Simulation summary

We ran PBEsol on Hg on the Zn site (site 4 of 4) in triclinic Ir₃Zn₇ [P1̄, no. 2] (1 in 21) and found that its electronic density of states near the Fermi level (within about 0.4 eV) is 0.303 states/eV per atom.
When a neutral vacancy on the Nb sublattice in rhombohedral Ca₄HfNb₃N₈ [R3̄m, no. 166] (32-atom cell) is calculated with r2SCAN+SOC, the electronic density of states near the Fermi level (within about 0.4 eV) is 0.183 states/eV per atom.
We ran HSE06 on Si substituting for O in RuO2 [Pa-3] (3.12% Si) and found that its electronic density of states near the Fermi level (within about 0.4 eV) is 0.235 states/eV per atom.
When Ta4CoIr3Ge4 [R3m] is calculated with r²SCAN (remark: doubtful: the average over energy may be far from the value at the Fermi level itself, and can even change the other way), the electronic density of states near the Fermi level (within about 0.4 eV) is 0.393 states/eV per atom.
We ran PBEsol on a neutral native La interstitial in orthorhombic LaPt₃Al₂ [Cmcm, no. 63] (24-atom cell) and found that its electronic density of states near the Fermi level (within about 0.4 eV) is 0.451 states/eV per atom.
When Hf substituting for Y in Y2RuFe3 [P63/mmc] (1 in 12) is calculated with vdW-DF2, the electronic density of states near the Fermi level (within about 0.4 eV) is 1.125 states/eV per atom, the spin polarization P close to the Fermi level is -18.94 %, the cell spin magnetic moment is 23.13 μB and the highest spin magnetic moment among all atomic sites is 1.588 μB.
We ran HISS on NiAs-type aluminum monophosphide [P6₃/mmc, no. 194] and found that its electronic density of states near the Fermi level (within about 0.4 eV) is 0.089 states/eV per atom.
We ran PBEsol on Sb on the Si site in hexagonal Ba₅Ga₅Si [P6̄m2, no. 187] (1 in 4) (remark: doubtful) and found that its electronic density of states near the Fermi level (within about 0.4 eV) is 0.386 states/eV per atom.
When monoclinic Sc₅As₄Se [C2/m, no. 12] is calculated with optPBE-vdW, the electronic density of states near the Fermi level (within about 0.4 eV) is 0.246 states/eV per atom.
When neutral Y on the Pd site (next to 8 Pd and 4 Y) in tetragonal LaYPd₆ [P4/mmm, no. 123] (32-atom cell) is calculated with HSE06, the electronic density of states near the Fermi level (within about 0.4 eV) is 0.176 states/eV per atom.
When a neutral interstitial C atom in tetragonal Ru₂CoAl₃ [P4/nmm, no. 129] (24-atom cell) is calculated with LDA, the electronic density of states near the Fermi level (within about 0.4 eV) is 0.462 states/eV per atom.
When rhombohedral ScIr₂Ga₄ [R3̄m, no. 166] is calculated with BEEF-vdW, the electronic density of states near the Fermi level (within about 0.4 eV) is 0.452 states/eV per atom.
We ran HSE06+D3(BJ) on I on the Se site (site 2 of 8) in trigonal Pt₅Se₈Te₂ [P3m1, no. 156] (1 in 32) and found that its electronic density of states near the Fermi level (within about 0.4 eV) is 0.310 states/eV per atom.
We ran PBEsol on cubic PtPd₆Ag [Fm3̄m, no. 225] and found that its electronic density of states near the Fermi level (within about 0.4 eV) is 1.339 states/eV per atom.
We ran SOGGA on neutral Rh on the Al site in rhombohedral Ca₂Rh₃Al [R3̄m, no. 166] (24-atom cell) and found that its electronic density of states near the Fermi level (within about 0.4 eV) is 0.748 states/eV per atom.
We ran SCAN+rVV10 on trigonal Nb₄Mo₅ [P3̄m1, no. 164] and found that its electronic density of states near the Fermi level (within about 0.4 eV) is 0.543 states/eV per atom.
When a neutral vacancy on the Al sublattice in tetragonal PdAl₄Si [I4₁/amd, no. 141] (48-atom cell) is calculated with HSE06, the electronic density of states near the Fermi level (within about 0.4 eV) is 0.225 states/eV per atom.
We ran LDA on tetragonal Sc₂VInN [P4/mmm, no. 123] and found that its electronic density of states near the Fermi level (within about 0.4 eV) is 0.679 states/eV per atom, its spin polarization P close to the Fermi level is -8.66 % and its highest spin magnetic moment among all atomic sites is 0.984 μB.
When Ge on the Pt site (next to 10 Pt and 2 V) in tetragonal VPt₈ [I4/mmm, no. 139] (1 in 24) is calculated with r²SCAN, the electronic density of states near the Fermi level (within about 0.4 eV) is 0.904 states/eV per atom.
We ran HSE06 on F on the C site (site 1 of 3) in rhombohedral Ti₃MoC₃N [R3m, no. 160] (1 in 12) and found that its electronic density of states near the Fermi level (within about 0.4 eV) is 0.264 states/eV per atom.
When Ga on the Sn site in cubic HgSnBi₂ [Fm3̄m, no. 225] (1 in 8) is calculated with HSE06, the electronic density of states near the Fermi level (within about 0.4 eV) is 0.548 states/eV per atom.
We ran OFR2 on Al on the Zn site in hexagonal BaPtZn [P6₃/mmc, no. 194] (6.25% Al) and found that its electronic density of states near the Fermi level (within about 0.4 eV) is 0.433 states/eV per atom.
When neutral Cu on the Rh site (next to 1 Cu, 8 Hf and 5 Rh) in tetragonal Hf₅Rh₄Cu [P4/mmm, no. 123] (40-atom cell) is calculated with MS1, the electronic density of states near the Fermi level (within about 0.4 eV) is 0.756 states/eV per atom.
When trigonal Ga₂AlN₂P [P3m1, no. 156] is calculated with r²SCAN, the electronic density of states near the Fermi level (within about 0.4 eV) is 0.062 states/eV per atom.